Si0.5Ge0.5(100)-(2×1), with one H on each dimer atom, etch step (*Si)GeH3 + H(g) → *Si• + GeH4(g) (H• breaking the last Ge-Si back bond, from the Ge side; once the site has reacted with 2 H2), at a site with one Ge that starts bonded to H at 1.53, H at 1.53, H at 1.54 and Si at 2.40 Å, whose 2.40 Å bond breaks, 1.22 nm² cell | r²SCAN+rVV10 (remark: its k-points omit Γ, so the gap may be too wide; one random arrangement of the alloy) | highest occupied level of the slab (before the step, relative to vacuum): -5.11 eV | lowest unoccupied level of the slab (before the step, relative to vacuum): -3.30 eV
Si(100)-(2×1), with one H on each dimer atom, reaction Si-H* + Pt(acac)2 → Si-Pt(acac)* + Hacac (ligand exchange on a hydrogen-ended surface), 1.18 nm² cell | r²SCAN+rVV10 (remark: its k-points omit Γ, so the gap may be too wide) | highest occupied level of the slab (before the step, relative to vacuum): -5.26 eV | lowest unoccupied level of the slab (before the step, relative to vacuum): -3.56 eV | highest occupied level of the slab (after the step, with any gaseous product gone, relative to vacuum): -4.45 eV | lowest unoccupied level of the slab (after the step, with any gaseous product gone, relative to vacuum): -2.94 eV
a-Si₃N₄ (4.3 F nm⁻², 4.3 NH nm⁻²), etch step (*N)SiF3 + CHF3(g) → *N(CHF2) + SiF4(g) (CHF3 breaking the last Si-N back bond; once the site has reacted with 2 HF), scission of the 1.67 Å bond at the Si with starting bonds Si-F 1.57, 1.58, 1.58 Å and Si-N 1.67 Å, in-plane cell area 1.16 nm² | r²SCAN+rVV10 (remark: one patch of a glass that a learned potential made; one site of one small amorphous model; the surface is metastable, as it has a lower form) | highest occupied level of the slab (before the step, relative to vacuum): -6.19 eV | lowest unoccupied level of the slab (before the step, relative to vacuum): -1.97 eV | change in the cell's outward dipole (at the transition state, from the surface before the step): -0.23 e Å | Hirshfeld charge of the reacting N atom (at the transition state): -0.32 e
H-terminated Ge(110) (one H per surface Ge atom), etch step (*Ge)(*GeH)2GeH → the surface without it + GeH2(g) (GeH2 leaving, with its neighbour's H), lateral cell size: 1.36 nm² | r²SCAN+rVV10 (remark: for the first to leave a perfect terrace; its k-points omit Γ, so the gap may be too wide) | highest occupied level of the slab (after the step, with any gaseous product gone, relative to vacuum): -5.05 eV | lowest unoccupied level of the slab (after the step, with any gaseous product gone, relative to vacuum): -4.39 eV
amorphous Si2N2O with 1.7 NH2, 3.4 OH and 3.4 NH per nm², etch step (*N)(*O)2SiF + HCl(g) → (*N)(*O)SiClF + *OH (HCl breaking the Si-O back bond), at the Si that starts bonded to F at 1.59, O at 1.62, O at 1.62 and N at 1.70 Å, whose 1.62 Å bond breaks, 1.18 nm² cell | r²SCAN+rVV10 (remark: one patch of a glass that a learned potential made; one site of one small amorphous model; the surface is metastable, as it has a lower form) | highest occupied level of the slab (before the step, relative to vacuum): -6.01 eV | lowest unoccupied level of the slab (before the step, relative to vacuum): -1.52 eV | change in the cell's outward dipole (at the transition state, from the surface before the step): -0.39 e Å | Hirshfeld charge of the reacting O atom (at the transition state): -0.17 e
SiO₂(101) (α-cristobalite, 4.9 single silanols/nm²), reaction O-SiCl3* + H2O2 → O-SiCl2(OOH)* + HCl (co-reactant's ligand exchange; following O-H* + SiCl4 → O-SiCl3* + HCl; the grafted Si is bonded to one O of the surface), computational cell spanning 1.63 nm^2 | r²SCAN+rVV10 | highest occupied level of the slab (before the step, relative to vacuum): -8.24 eV | lowest unoccupied level of the slab (before the step, relative to vacuum): -1.61 eV | change in the cell's outward dipole (at the transition state, from the surface before the step): -0.17 e Å
bare amorphous Al2O3, etch step *AlBr2 + HBr(g) → *AlBr2-Br + H (on 1 Br) (HBr splitting its H-Br bond; once the site has reacted with 2 HBr), at a site with one Al that starts bonded to O at 1.70, O at 1.78, O at 1.83 and Br at 2.29 Å, 1.11 nm² cell | r²SCAN+rVV10 (remark: one patch of a glass that a learned potential made; the reference surface relaxed to a lower form; the site starts with other ligands than the equation's) | highest occupied level of the slab (before the step, relative to vacuum): -7.51 eV | lowest unoccupied level of the slab (before the step, relative to vacuum): -3.12 eV
bare GaP (110) surface, reaction Zn(C2H5)2(g) → ZnC2H5* + C2H5* (dissociative adsorption; ZnC2H5 goes to the P atom and C2H5 to the Ga atom) at two bonded surface atoms (bare Ga and bare P), computational cell spanning 1.25 nm^2 | r²SCAN+rVV10 (remark: its k-points omit Γ, so the gap may be too wide) | highest occupied level of the slab (before the step, relative to vacuum): -5.79 eV | lowest unoccupied level of the slab (before the step, relative to vacuum): -3.92 eV